Crystal; Symmetry; System; Functional; Remark; V/N [A^3/atom]
HgPb2Sn; Cm; at 3 GPa; PET-OMat-S (machine-learned potential); doubtful; 27.7